Computed values

- gas-phase dissociation ZnH(OSiMe3) → ZnH + OSiMe3: B2GP-PLYP-D3(BJ)//ωB97X-D3(BJ) (remark: not checked against measurements) dissociation energy at 0 K 4.70 eV
- 3C-SiC, Mg interstitial defect, 1×10²⁰ cm⁻³ of defects in the +2 charge state, neglecting phonon-carrier scattering: HSE06 (partly with r2SCAN force constants) + T-matrix and Boltzmann transport (remark: the same calculation in r2SCAN missed its lab check on dopants that give free carriers; the defect's scattering is probably a little low; may not be converged in the phonon mesh) phonon heat conductivity at a temperature of 200 K 460 W m-1 K-1, phonon heat conductivity at a temperature of 400 K 217 W m-1 K-1, phonon heat conductivity at a temperature of 600 K 148 W m-1 K-1
- vacancy-compensated Ga-doped Pca2₁ ZrO2, Ga on 6.25% of cation sites and vacancies on 1.56% of O sites, σ = 0, one Zr30Ga2O63 SQS supercell, coherent polarization reversal with polar/spacer layer exchange: HSE06 on r2SCAN+rVV10 geometries (remark: not checked against measurements) transition-state energy for polarization switching, relative to the initial polar state 27.4 meV per formula unit
- short-circuited NiAl/BaTiO3/NiAl (001) heterostructure with Ni-terminated NiAl and with BaTiO3 in the tetragonal P4mm phase, 17 cation planes thick, ending in TiO2, CsCl-type NiAl strained to fit the film, abrupt single-domain model, at the interface that the polarization points toward: r2SCAN+rVV10 (remark: not checked against measurements) out-of-plane separation Δz between the film's outermost cations and the electrode's terminating plane 1.86 Å, buckling Δz of the first electrode plane 0.00 Å, σ_Bader (electrode half next to the interface) 1.05 e/nm², avg. Bader charge, outermost film O -1.22 e, max. height of film O above the film's terminating cation layer -0.04 Å
- metal-insulator-metal stack of amorphous HfO2 and amorphous SiO2 with TiN(001) electrodes (oxygen excess of 1.7 nm⁻²), O atom (bonded to 1 Si at 1.65 Å and 2 Hf at 2.12 to 2.35 Å; bonded to the added Si; 4.4 Å into the amorphous HfO2 from the electrode's outer plane) at Si on Hf's site (3.4 Å into the amorphous HfO2 from the electrode's outer plane) in a stack: r2SCAN ΔSCF (remark: atoms' shifts narrowly missed their lab check; one small model of the interface; includes a wider rearrangement of the stack; the shift's zero is unsure by a few tenths of an eV) EB(O 1s) − ⟨EB⟩(O 1s in defect-free amorphous HfO2, 3–5.5 Å from the metal) 0.52 eV
- the gas-phase dissociative electron attachment e⁻ + BH(NH2) → B(NH2) + H⁻: ωB97M-V//ωB97X-D3(BJ) (remark: not checked against measurements) thermodynamic threshold energy at 0 K 2.09 eV
- a-Al2O3 with a surface OH coverage of 7.2 per nm², reaction O-H* + Ta(NMe2)5 → O-Ta(NMe2)4* + HNMe2 (Ta(NMe2)5 = pentakis(dimethylamido)tantalum), 1.11 nm² periodic slab model: r2SCAN+rVV10 (remark: one patch of a glass that a learned potential made; other bonds change too; the slab has a lower form) net Bader charge of the reacting O atom at the TS -1.47 e, net Bader charge of the reacting H atom at the TS 0.58 e, net Bader charge of the reacting Ta atom at the TS 2.75 e, net Bader charge of the reacting N atom at the TS -1.22 e
- bare m-ZrO2(-111) surface, O atom (bonded to H and C, and to Zr of the surface) of intact adsorbed acetic acid, surface coverage 0.75 nm⁻²: r2SCAN on r2SCAN+rVV10 geometries (remark: at best metastable, as a reacted form is lower) Bader atomic charge q(O) in the electronic ground state -1.17 e, Bader charge on core-ionised O, counting the hole's positive charge -0.90 e, Bader electron gain ΔN of the adsorbate in response to core ionization (overestimates the transferred charge) 0.28
- the Zr adatom on Al-terminated P6/mmm Zr4Al3(0001), ideal cut, lowest-energy termination: RPBE (remark: not checked against measurements; may include the magnetism of the slab's underside; uses lower magnetic states in which it wasn't relaxed) effective formation energy at 300 °C relative to the stoichiometric bulk crystal 0.63 eV
- reaction Al(CH3CH(CH2)CH3)3Br* + TiBr3* → Al(CH3CH(CH2)CH3)2Br* + Ti(CH3CH(CH2)CH3)Br3* on Al-terminated γ-TiAl(110): r2SCAN+rVV10//rev-vdW-DF2 (remark: the same calculation in rev-vdW-DF2 missed its lab check; the energy of spin polarization is rev-vdW-DF2's; the slab's lower magnetic state isn't used) transition-state energy relative to the separately adsorbed reactants 0.77 eV
- Al7BN8 (#8), In-for-Al substitution, atomically ordered alloy, substitution at the 4b Wyckoff site, 4 neighbouring N atoms, average site–N distance 1.90 Å: r2SCAN with HSE06 band edges (remark: the carriers may be the host's own; a charge may not be stable; the host's gap may be too narrow) (0/-1) level relative to the valence band maximum 4.76 eV, (0/-1) level's depth below the conduction band minimum 0.32 eV
- an O vacancy near the interface of SiO2 on the polar faces of 4H-SiC, 4.0 Å into the amorphous SiO2 from interface 1, the Si face, (0001), of 4H-SiC against SiO2, at a site bonded to 2 Si: HISS (remark: one site in one model; a metastable level in HSE06; the same calculation in HSE06 missed its lab check) thermodynamic charge-state transition energy (+1/0) measured from the valence band top of 4H-SiC 0.14 eV
- amorphous InGaZnO_x (In/Ga/Zn molar ratio 1/1/2), hydroxyl's O at an O vacancy holding two H (charge +2): LAK ΔSCF on r2SCAN geometries (remark: a learned potential made the glass; some sites include a lasting rearrangement of the glass) site-to-site variation (1σ) in the O 1s core-level shift across 5 sites 0.28 eV
- interstitial O2 molecule in a-InGaO with In:Ga = 2:1, mean of sites neighboring voids, εF at the CBM, chemical potential set by O2 gas: HISS (remark: a learned potential made the glass; not checked against measurements, and a related check on crystals missed; without dispersion) E^f (q = 0) 1.42 eV, E^f (q = -1) -0.01 eV, E^f (q = -2) -0.75 eV
- Hf(OiPr)4 adsorbed on W(110), with half a layer of O in threefold hollows (2×1), coverage 0.59 per nm², intact: vdW-DF2 shortest bond from adsorbate Hf to surface O 2.26 Å
- single N atom inserted into amorphous Ta4N5, in one cell, at the highest saddle of the easiest endless path, with nearby atoms N 1.47, Ta 2.04, Ta 2.20, Ta 2.32, Ta 2.49 Å away, without zero-point energy: r²SCAN (remark: not checked against measurements; exchange with the host's own atoms wasn't searched, and may be easier; for H in metallic glasses such barriers are mostly above the measured ones; a learned potential made the glass) overall activation barrier per atom for permeation from N2 in the gas phase 2.20 eV, diffusion energy barrier 3.98 eV
- isolated system of one neutral aluminum atom and one neutral bismuth atom, lowest-lying state found, measured from the free-atom dissociation limit: scalar-relativistic MP2 (remark: not checked against measurements; lacks spin-orbit coupling, which matters here) interaction energy ΔE_int at 1.6 Å 11.30 eV, interaction energy ΔE_int at 1.8 Å 4.029 eV, interaction energy ΔE_int at 2 Å 0.637 eV, interaction energy ΔE_int at 2.2 Å -0.705 eV, interaction energy ΔE_int at 2.4 Å -1.305 eV
- gas-phase dissociative ionization e⁻ + SnF4(NHMe2) → SnF3(NHMe2)⁺ + F + 2 e⁻: B2GP-PLYP-D3(BJ)//ωB97X-D3(BJ) (remark: not checked against measurements) thermodynamic threshold energy at 0 K 12.10 eV
- zirconium solute at the Σ3[1-10](112) symmetrical tilt grain boundary in body-centered cubic molybdenum, solute coverage of one atom per 0.73 nm²: r²SCAN (remark: this method missed its lab check) E_seg,min (from a bulk Mo substitutional site, negative if bound) -0.06 eV
- a shorted capacitor of wurtzite AlN (0001) between O-ended RuO2(101) electrodes, 8 cation planes thick, rutile RuO2 strained to fit the film, single domain: PBEsol on r2SCAN+rVV10 geometries (remark: the same calculation in HSE06 missed its lab check; an electrode reconstructed; an interface reacted) EC − EF at the interface that the polarisation points away from 3.50 eV, n-type SBH (polarization into the interface) 2.28 eV, p-type SBH (polarization away from the interface) 0.68 eV, φBp at the interface where P points from the film into the electrode 1.90 eV
- wz-AlN with Hf and compensating vacancies on 12.5% and 4.17% of the cation lattice sites, respectively, relaxed lattice parameters and positions (zero stress), one Al40Hf6N48 SQS, no configurational averaging: r²SCAN √(C33^D/ρ) 8.33 km/s
- an isolated pair of neutral K and Pt atoms, lowest electronic state found, spin-unrestricted: scalar-relativistic r2SCAN mean-square total spin ⟨S²⟩ at a distance of 1.3 Å 0.76, mean-square total spin ⟨S²⟩ at a distance of 1.4 Å 0.76, mean-square total spin ⟨S²⟩ at a distance of 1.5 Å 0.76, mean-square total spin ⟨S²⟩ at a distance of 1.6 Å 0.76, mean-square total spin ⟨S²⟩ at a distance of 1.8 Å 0.76, mean-square total spin ⟨S²⟩ at a distance of 2 Å 0.76
- vacancy-compensated Ba-doped Pca2₁ Hf0.5Zr0.5O2, Ba on 3.12% of cation sites and vacancies on 1.56% of O sites, (111)-oriented film at 0% biaxial strain, single Zr16Hf15BaO63 special quasirandom structure: r2SCAN+rVV10 cell volume normalised by the number of cation sites 33.80 Å^3, average anion off-centring along the polar direction, relative to the fluorite sites 0.290 Å, in-plane film stress, averaged over the two in-plane directions (tensile > 0) -0.2 GPa
- gas-phase reaction InCl2(NSi2H6) → InCl2 + NSi2H6, NSi2H6: disilylamido: ωB97M(2)//PBE0-D3(BJ) (remark: not checked against measurements) enthalpy of bond dissociation at 298 K 325.4 kJ mol⁻¹